[scalar-relativistic LDA] isolated system of one neutral copper atom and one neutral silver atom, lowest electronic state found, relative to the separate atoms (remark: not checked against measurements): interatomic potential at 0.7 Å = 604.7 eV, interatomic potential at 0.8 Å = 361.8 eV, interatomic potential at 0.9 Å = 225.2 eV, interatomic potential at 1 Å = 142.1 eV, interatomic potential at 1.1 Å = 89.63 eV, interatomic potential at 1.2 Å = 56.09 eV
[scalar-relativistic Hartree-Fock] isolated system of one neutral iron atom and one neutral strontium atom, lowest electronic state found, relative to the separate atoms (remark: not checked against measurements): interatomic potential at 0.25 Å = 10134.5 eV, interatomic potential at 0.3 Å = 6727.1 eV, interatomic potential at 0.35 Å = 4459.1 eV, interatomic potential at 0.4 Å = 3074.5 eV, interatomic potential at 0.45 Å = 2209.9 eV, interatomic potential at 0.5 Å = 1624.1 eV
[scalar-relativistic PBE0] isolated system of one neutral nitrogen atom and one neutral indium atom, lowest electronic state found, relative to the separate atoms (remark: not checked against measurements): interatomic potential at 1 Å = 52.23 eV, interatomic potential at 1.1 Å = 32.42 eV, interatomic potential at 1.2 Å = 19.76 eV, interatomic potential at 1.3 Å = 11.62 eV, interatomic potential at 1.4 Å = 6.456 eV, interatomic potential at 1.5 Å = 3.265 eV
[scalar-relativistic LDA] an isolated pair of neutral He and Rh atoms, lowest electronic state found, relative to the separate atoms (remark: not checked against measurements): interatomic potential at 2.2 Å = -0.192 eV, interatomic potential at 2.4 Å = -0.112 eV, interatomic potential at 2.6 Å = -0.082 eV, interatomic potential at 2.8 Å = -0.058 eV
[scalar-relativistic ωB97M-V] isolated system of one neutral magnesium atom and one neutral iodine atom, lowest electronic state found, relative to the separate atoms (remark: not checked against measurements): interatomic potential at 1.1 Å = 75.56 eV, interatomic potential at 1.2 Å = 52.21 eV, interatomic potential at 1.3 Å = 36.68 eV, interatomic potential at 1.4 Å = 25.79 eV, interatomic potential at 1.5 Å = 17.86 eV, interatomic potential at 1.6 Å = 12.00 eV
[scalar-relativistic ωB97M-V] isolated system of one neutral tin atom and one neutral iridium atom, lowest electronic state found, relative to the separate atoms (remark: not checked against measurements; lacks spin-orbit coupling, which matters here): interatomic potential at 1.1 Å = 194.4 eV, interatomic potential at 1.2 Å = 125.5 eV, interatomic potential at 1.3 Å = 81.08 eV, interatomic potential at 1.4 Å = 51.61 eV, interatomic potential at 1.5 Å = 32.19 eV, interatomic potential at 1.6 Å = 19.43 eV
[scalar-relativistic MP2] isolated system of one neutral vanadium atom and one neutral cesium atom, lowest electronic state found, relative to the separate atoms (remark: not checked against measurements; less sure, as one determinant describes the pair poorly): interatomic potential at 1.5 Å = 24.87 eV, interatomic potential at 1.6 Å = 16.66 eV, interatomic potential at 2.2 Å = 1.099 eV, interatomic potential at 2.4 Å = 0.760 eV, interatomic potential at 2.6 Å = 0.210 eV, interatomic potential at 2.8 Å = -0.119 eV
[scalar-relativistic r2SCAN] isolated system of one neutral barium atom and one neutral tungsten atom, lowest electronic state found, relative to the separate atoms (remark: not checked against measurements): interatomic potential at 0.4 Å = 8688.4 eV, interatomic potential at 0.45 Å = 6010.8 eV, interatomic potential at 0.5 Å = 4308.0 eV, interatomic potential at 0.6 Å = 2370.1 eV, interatomic potential at 0.7 Å = 1359.8 eV, interatomic potential at 0.8 Å = 806.8 eV
[scalar-relativistic CCSD(T)] isolated system of one neutral fluorine atom and one neutral molybdenum atom, lowest electronic state found, relative to the separate atoms (remark: not checked against measurements): interatomic potential at 1.3 Å = 7.034 eV, interatomic potential at 1.4 Å = 2.498 eV, interatomic potential at 1.5 Å = -0.954 eV, interatomic potential at 1.6 Å = -3.029 eV
[scalar-relativistic LDA] free pair of neutral aluminum atoms, lowest electronic state found, relative to the separate atoms (remark: not checked against measurements): interatomic potential at 0.8 Å = 103.8 eV, interatomic potential at 0.9 Å = 67.22 eV, interatomic potential at 1 Å = 45.67 eV, interatomic potential at 1.1 Å = 32.21 eV, interatomic potential at 1.2 Å = 23.25 eV, interatomic potential at 1.3 Å = 16.75 eV
[scalar-relativistic LDA] isolated system of one neutral hydrogen atom and one neutral iron atom, lowest electronic state found, relative to the separate atoms (remark: not checked against measurements): interatomic potential at 0.25 Å = 392.6 eV, interatomic potential at 0.3 Å = 257.8 eV, interatomic potential at 0.35 Å = 173.5 eV, interatomic potential at 0.4 Å = 119.5 eV, interatomic potential at 0.45 Å = 84.04 eV, interatomic potential at 0.5 Å = 60.24 eV
[scalar-relativistic LDA] an isolated pair of neutral Xe and Tl atoms, lowest electronic state found, relative to the separate atoms (remark: not checked against measurements): interatomic potential at 0.4 Å = 9205.7 eV, interatomic potential at 0.45 Å = 6466.0 eV, interatomic potential at 0.5 Å = 4701.2 eV, interatomic potential at 0.6 Å = 2638.0 eV, interatomic potential at 0.7 Å = 1535.4 eV, interatomic potential at 0.8 Å = 938.6 eV
[scalar-relativistic ωB97M-V] isolated system of one neutral arsenic atom and one neutral iodine atom, lowest electronic state found, relative to the separate atoms (remark: not checked against measurements): interatomic potential at 0.7 Å = 857.1 eV, interatomic potential at 0.8 Å = 522.3 eV, interatomic potential at 0.9 Å = 321.8 eV, interatomic potential at 1 Å = 204.5 eV, interatomic potential at 1.1 Å = 134.1 eV, interatomic potential at 1.2 Å = 89.79 eV
[scalar-relativistic LDA] isolated system of one neutral antimony atom and one neutral mercury atom, lowest electronic state found, relative to the separate atoms (remark: not checked against measurements): interatomic potential at 2.6 Å = -0.264 eV, interatomic potential at 2.8 Å = -0.412 eV, interatomic potential at 3 Å = -0.414 eV
[scalar-relativistic CCSD(T)] isolated system of one neutral lutetium atom and one neutral thallium atom, lowest electronic state found, relative to the separate atoms (remark: not checked against measurements; lacks spin-orbit coupling, which matters here): interatomic potential at 2 Å = 5.065 eV, interatomic potential at 2.2 Å = 1.480 eV, interatomic potential at 2.4 Å = -0.281 eV, interatomic potential at 2.6 Å = -1.076 eV
[scalar-relativistic Hartree-Fock] isolated system of one neutral aluminum atom and one neutral krypton atom, lowest electronic state found, relative to the separate atoms (remark: not checked against measurements): interatomic potential at 0.5 Å = 985.7 eV, interatomic potential at 0.6 Å = 567.0 eV, interatomic potential at 0.7 Å = 336.0 eV, interatomic potential at 0.8 Å = 213.0 eV, interatomic potential at 0.9 Å = 143.1 eV, interatomic potential at 1 Å = 100.0 eV
[scalar-relativistic CCSD(T)] isolated system of one neutral hydrogen atom and one neutral hafnium atom, lowest electronic state found, relative to the separate atoms (remark: not checked against measurements): interatomic potential at 0.3 Å = 486.8 eV, interatomic potential at 0.35 Å = 332.3 eV, interatomic potential at 0.4 Å = 235.2 eV
[scalar-relativistic Hartree-Fock] isolated system of one neutral sulfur atom and one neutral rubidium atom, lowest electronic state found, relative to the separate atoms (remark: not checked against measurements): interatomic potential at 1.8 Å = 6.645 eV, interatomic potential at 2 Å = 2.719 eV, interatomic potential at 2.2 Å = 0.505 eV, interatomic potential at 2.4 Å = -0.667 eV
[scalar-relativistic PBE0] isolated system of one neutral scandium atom and one neutral tungsten atom, lowest electronic state found, relative to the separate atoms (remark: not checked against measurements; lacks spin-orbit coupling, which matters here): interatomic potential at 1 Å = 133.3 eV, interatomic potential at 1.1 Å = 82.31 eV, interatomic potential at 1.2 Å = 50.65 eV, interatomic potential at 1.3 Å = 30.37 eV, interatomic potential at 1.4 Å = 17.55 eV, interatomic potential at 1.5 Å = 9.660 eV
[scalar-relativistic LDA] isolated system of one neutral molybdenum atom and one neutral palladium atom, lowest electronic state found, relative to the separate atoms (remark: not checked against measurements): interatomic potential at 2.2 Å = -2.661 eV
[scalar-relativistic PBE0] isolated system of one neutral tantalum atom and one neutral thallium atom, lowest electronic state found, relative to the separate atoms (remark: not checked against measurements): interatomic potential at 0.45 Å = 7785.6 eV, interatomic potential at 0.5 Å = 5443.3 eV, interatomic potential at 0.6 Å = 2785.5 eV, interatomic potential at 0.7 Å = 1542.4 eV, interatomic potential at 0.8 Å = 893.5 eV, interatomic potential at 0.9 Å = 536.1 eV
[scalar-relativistic LDA] isolated system of one neutral barium atom and one neutral mercury atom, lowest electronic state found, relative to the separate atoms (remark: not checked against measurements): interatomic potential at 0.4 Å = 9290.2 eV, interatomic potential at 0.45 Å = 6514.0 eV, interatomic potential at 0.5 Å = 4724.3 eV, interatomic potential at 0.6 Å = 2625.6 eV, interatomic potential at 0.7 Å = 1516.9 eV, interatomic potential at 0.8 Å = 922.5 eV
[scalar-relativistic LDA] an isolated pair of neutral Na and Sc atoms, lowest electronic state found, relative to the separate atoms (remark: not checked against measurements): interatomic potential at 0.125 Å = 11438.9 eV, interatomic potential at 0.15 Å = 8337.0 eV, interatomic potential at 0.2 Å = 4798.0 eV, interatomic potential at 0.25 Å = 2997.3 eV, interatomic potential at 0.3 Å = 2012.4 eV, interatomic potential at 0.35 Å = 1434.2 eV
[scalar-relativistic PBE0] isolated system of one neutral yttrium atom and one neutral cesium atom, lowest electronic state found, relative to the separate atoms (remark: not checked against measurements): interatomic potential at 0.35 Å = 8303.1 eV, interatomic potential at 0.4 Å = 5691.5 eV, interatomic potential at 0.45 Å = 4079.4 eV, interatomic potential at 0.5 Å = 3034.4 eV, interatomic potential at 0.6 Å = 1759.9 eV, interatomic potential at 0.7 Å = 1036.2 eV
[scalar-relativistic CCSD(T)] an isolated pair of neutral Mg and Ti atoms, lowest electronic state found, relative to the separate atoms (remark: not checked against measurements): interatomic potential at 1 Å = 68.94 eV, interatomic potential at 1.1 Å = 45.60 eV, interatomic potential at 1.2 Å = 30.51 eV, interatomic potential at 1.3 Å = 20.96 eV, interatomic potential at 1.4 Å = 14.68 eV, interatomic potential at 1.5 Å = 10.55 eV
[scalar-relativistic ωB97M-V] isolated system of one neutral titanium atom and one neutral manganese atom, lowest electronic state found, relative to the separate atoms (remark: not checked against measurements): interatomic potential at 1.8 Å = 0.757 eV
[scalar-relativistic LDA] isolated system of one neutral nitrogen atom and one neutral lutetium atom, lowest electronic state found, relative to the separate atoms (remark: not checked against measurements): interatomic potential at 0.2 Å = 7929.1 eV, interatomic potential at 0.25 Å = 4815.3 eV, interatomic potential at 0.3 Å = 3126.9 eV, interatomic potential at 0.35 Å = 2099.1 eV, interatomic potential at 0.4 Å = 1443.1 eV, interatomic potential at 0.45 Å = 1018.4 eV
[scalar-relativistic LDA] isolated system of one neutral silicon atom and one neutral rhenium atom, lowest electronic state found, relative to the separate atoms (remark: not checked against measurements; lacks spin-orbit coupling, which matters here): interatomic potential at 0.9 Å = 182.0 eV, interatomic potential at 1 Å = 113.1 eV, interatomic potential at 1.1 Å = 70.59 eV, interatomic potential at 1.2 Å = 44.37 eV, interatomic potential at 1.3 Å = 27.44 eV, interatomic potential at 1.4 Å = 15.96 eV
[scalar-relativistic LDA] isolated system of one neutral tungsten atom and one neutral lead atom, lowest electronic state found, relative to the separate atoms (remark: not checked against measurements; lacks spin-orbit coupling, which matters here): interatomic potential at 1.2 Å = 143.0 eV, interatomic potential at 1.3 Å = 93.78 eV, interatomic potential at 1.4 Å = 61.46 eV, interatomic potential at 1.5 Å = 39.63 eV, interatomic potential at 1.6 Å = 25.15 eV, interatomic potential at 1.8 Å = 9.151 eV
[scalar-relativistic CCSD(T)] an isolated pair of neutral Cl and Ar atoms, lowest electronic state found, relative to the separate atoms (remark: not checked against measurements; less sure, as one determinant describes the pair poorly): interatomic potential at 0.25 Å = 3931.1 eV
[scalar-relativistic ωB97M-V] an isolated pair of neutral He and Ir atoms, lowest electronic state found, relative to the separate atoms (remark: not checked against measurements; lacks spin-orbit coupling, which matters here): interatomic potential at 1.2 Å = 5.488 eV, interatomic potential at 1.3 Å = 3.156 eV, interatomic potential at 1.4 Å = 1.882 eV, interatomic potential at 1.5 Å = 1.233 eV, interatomic potential at 1.6 Å = 0.938 eV, interatomic potential at 1.8 Å = 0.709 eV
[scalar-relativistic Hartree-Fock] isolated system of one neutral cadmium atom and one neutral thallium atom, lowest electronic state found, relative to the separate atoms (remark: not checked against measurements): interatomic potential at 0.9 Å = 523.6 eV, interatomic potential at 1 Å = 336.3 eV, interatomic potential at 1.1 Å = 220.7 eV